Calculations on dissociative electron attachment to gas-phase B(NCO)3 forming NCO⁻ and B(NCO)2 with B2GP-PLYP-D3(BJ)//ωB97X-D3(BJ) (remark: not checked against measurements) yield a thermochemical onset at 0 K of 2.12 eV. With r²SCAN-D4//ωB97X-D3(BJ), we obtain for the gas-phase dissociative ionization e⁻ + AsCl2(OtBu) → AsCl2⁺ + OtBu + 2 e⁻ (remark: not checked against measurements) a thermochemical onset at 0 K of 11.60 eV. With PBE0-D3(BJ)//ωB97X-D3(BJ), we obtain for the gas-phase dissociative ionization e⁻ + Sn(CH2SiMe3)Cl3 → SnCl3⁺ + CH2SiMe3 + 2 e⁻ (remark: not checked against measurements) a thermochemical onset at 0 K of 11.62 eV. With B2GP-PLYP-D3(BJ)//ωB97X-D3(BJ), we obtain for the gas-phase DEA reaction InBrI + e⁻ → InI⁻ + Br (remark: not checked against measurements) a thermochemical onset at 0 K of 0.87 eV. Calculations on the gas-phase dissociative electron attachment e⁻ + SiF3(OSiMe3) → SiF2(OSiMe3)⁻ + F with PBE0-D3(BJ)//ωB97X-D3(BJ) (remark: not checked against measurements) yield a thermochemical onset at 0 K of 4.86 eV. Calculations on the gas-phase ion-pair formation e⁻ + TiCl3(StBu) → TiCl2(StBu)⁺ + Cl⁻ + e⁻ with r²SCAN-D4//ωB97X-D3(BJ) (remark: not checked against measurements) yield a thermochemical onset at 0 K of 7.86 eV. With PBE0-D3(BJ)//ωB97X-D3(BJ), we obtain for the gas-phase dissociative electron attachment e⁻ + Si(SiMe3)F2 → SiF2 + SiMe3⁻ (remark: not checked against measurements) a thermochemical onset at 0 K of 0.84 eV. With CCSD(T)//ωB97X-D3(BJ), we obtain for gas-phase CrO⁺ production via e⁻ + CrO(OH) → CrO⁺ + OH + 2e⁻ (remark: not checked against measurements; some of this molecule's thresholds have a large triples correction; spin-contaminated) a thermochemical onset at 0 K of 12.94 eV. With ωB97M-V//ωB97X-D3(BJ), we obtain for the gas-phase dissociative ionization e⁻ + SiOI → SiI + O⁺ + 2 e⁻ (remark: not checked against measurements) a thermochemical onset at 0 K of 19.40 eV. Calculations on the gas-phase dissociative ionization e⁻ + ZnEt2(AsH3) → ZnEt(AsH3)⁺ + C2H5 + 2 e⁻ with B2GP-PLYP-D3(BJ)//ωB97X-D3(BJ) (remark: not checked against measurements) yield a thermochemical onset at 0 K of 8.13 eV. Calculations on the gas-phase ion-pair formation e⁻ + SiMe(OSiH3) → Si(OSiH3)⁺ + CH3⁻ + e⁻ with B2GP-PLYP-D3(BJ)//ωB97X-D3(BJ) (remark: not checked against measurements) yield a thermochemical onset at 0 K of 9.30 eV. Calculations on the gas-phase ion-pair formation e⁻ + ZrCl3(dmp) → ZrCl3⁻ + dmp⁺ (rearranged) + e⁻ (dmp: 3-dimethylaminopropyl) with B2GP-PLYP-D3(BJ)//ωB97X-D3(BJ) (remark: not checked against measurements; a ground state's spin is unsure; spin-contaminated) yield a thermochemical onset at 0 K of 7.51 eV. Calculations on the gas-phase dissociative ionization e⁻ + AlMe(CF3) → Al(CF3) + CH3⁺ + 2 e⁻ with B2GP-PLYP-D3(BJ)//ωB97X-D3(BJ) (remark: not checked against measurements) yield a thermochemical onset at 0 K of 11.59 eV. With ωB97M-V//ωB97X-D3(BJ), we obtain for gas-phase N2⁺ production via e⁻ + HN3 → N2⁺ + NH + 2e⁻ (parent molecule: hydrazoic acid) (remark: unsure, as CCSD(T) disagrees) a thermochemical onset at 0 K of 16.57 eV. Calculations on the gas-phase dissociative ionization e⁻ + SiCl3(acac) → SiCl2(acac) + Cl⁺ + 2 e⁻ (acac: acetylacetonato) with PBE0-D3(BJ)//ωB97X-D3(BJ) (remark: not checked against measurements) yield a thermochemical onset at 0 K of 15.81 eV. With CCSD(T)//ωB97X-D3(BJ), we obtain for the gas-phase ion-pair formation e⁻ + SnCl3(NH2) → SnCl2(NH2)⁺ + Cl⁻ + e⁻ (remark: not checked against measurements) a thermochemical onset at 0 K of 8.10 eV. Calculations on the gas-phase ion-pair formation e⁻ + SiH2MeCl → SiHMeCl⁺ + H⁻ + e⁻ with r²SCAN-D4//ωB97X-D3(BJ) (remark: not checked against measurements) yield a thermochemical onset at 0 K of 10.41 eV. Calculations on the gas-phase dissociative ionization e⁻ + Zr(tBu)Cl3 → ZrCl3⁺ + tBu + 2 e⁻ with r²SCAN-D4//ωB97X-D3(BJ) (remark: not checked against measurements) yield a thermochemical onset at 0 K of 10.20 eV. Calculations on H⁻ production by DEA to gas-phase CH2(SiCl3)2 with SiCl3CHSiCl3 as the neutral fragment (parent molecule: bis(trichlorosilyl)methane) with ωB97M-V//ωB97X-D3(BJ) (remark: not checked against measurements) yield a thermochemical onset at 0 K of 3.52 eV. Calculations on the gas-phase dissociative ionization e⁻ + benzotriazole → C6H4N3 (SMILES c1ccc2c(c1)[N]N=N2) + H⁺ + 2 e⁻ with PBE0-D3(BJ)//ωB97X-D3(BJ) yield a thermochemical onset at 0 K of 18.05 eV. Calculations on the gas-phase dissociative ionization e⁻ + HOCO → CO2⁺ + H + 2 e⁻ (parent molecule: hydroxyformyl radical) with r²SCAN-D4//ωB97X-D3(BJ) (remark: not checked against measurements) yield a thermochemical onset at 0 K of 13.55 eV. Calculations on the gas-phase dissociative ionization e⁻ + Sn(NEtMe) → Sn + NEtMe⁺ (rearranged) + 2 e⁻ with PBE0-D3(BJ)//ωB97X-D3(BJ) (remark: not checked against measurements; an atom's spin-orbit lowering may be too small) yield a thermochemical onset at 0 K of 7.69 eV. Calculations on the gas-phase dissociative ionization e⁻ + Nb(O)Me2 → Nb(O)Me + CH3⁺ + 2 e⁻ with PBE0-D3(BJ)//ωB97X-D3(BJ) (remark: not checked against measurements) yield a thermochemical onset at 0 K of 12.90 eV. Calculations on the gas-phase dissociative electron attachment e⁻ + PH2F → PH2⁻ + F with CCSD(T)//ωB97X-D3(BJ) (remark: not checked against measurements) yield a thermochemical onset at 0 K of 3.49 eV. With B2GP-PLYP-D3(BJ)//ωB97X-D3(BJ), we obtain for the gas-phase dissociative electron attachment e⁻ + InMe2(iPr) → InMe(iPr) + CH3⁻ (remark: not checked against measurements) a thermochemical onset at 0 K of 2.63 eV. Calculations on the gas-phase dissociative ionization e⁻ + CH2FBr → CHFBr⁺ + H + 2 e⁻ with CCSD(T)//ωB97X-D3(BJ) yield a thermochemical onset at 0 K of 12.53 eV. With r²SCAN-D4//ωB97X-D3(BJ), we obtain for the gas-phase ion-pair formation e⁻ + SiH2Me2 → SiHMe2⁺ + H⁻ + e⁻ (remark: not checked against measurements) a thermochemical onset at 0 K of 9.93 eV. With r²SCAN-D4//ωB97X-D3(BJ), we obtain for the gas-phase dissociative electron attachment e⁻ + TiCpH3 → TiH3 + Cp⁻ (remark: not checked against measurements) a thermochemical onset at 0 K of 2.29 eV. With ωB97M-V//ωB97X-D3(BJ), we obtain for dissociative electron attachment to gas-phase SnH3(NCO) forming NCO⁻ and SnH3 (remark: not checked against measurements) a thermochemical onset at 0 K of 0.38 eV. With ωB97M-V//ωB97X-D3(BJ), we obtain for the gas-phase dissociative electron attachment e⁻ + MoCp(NO) → MoCp⁻ + NO (remark: not checked against measurements; a ground state's spin is unsure; spin-contaminated) a thermochemical onset at 0 K of 2.18 eV. Calculations on the gas-phase dissociative electron attachment e⁻ + TiMe3 → TiMe2 + CH3⁻ with PBE0-D3(BJ)//ωB97X-D3(BJ) (remark: not checked against measurements) yield a thermochemical onset at 0 K of 2.74 eV. Calculations on the gas-phase dissociative ionization e⁻ + AlH3(NHMe2) → AlH3⁺ + HNMe2 + 2 e⁻ with CCSD(T)//ωB97X-D3(BJ) (remark: not checked against measurements) yield a thermochemical onset at 0 K of 11.84 eV.